{"compound": "niobium sulfide (NbS2)", "space_group": "P-6m2", "system": "point defect As_S (site 3 of 4), 1 in 24", "method": "r2SCAN meta-GGA", "remark": "doubtful: it includes the strain energy of another functional's geometry", "substitution energy [eV]": 2.10}